First-principles data

DFT-PBEsol run on monoclinic Hg3ZnSe2TeS (space group Pm, No. 6), -1% (001) biaxial strain finished: energy relative to the unstrained cell = 1.452 meV/atom, mean in-plane stress, positive in tension = -0.803 GPa
DFT-PBE run on trigonal LaBiSc2O6 (space group P3m1, No. 156), P = 2.5 GPa finished: hole mass (harmonic mean over directions) = 1.669 m_e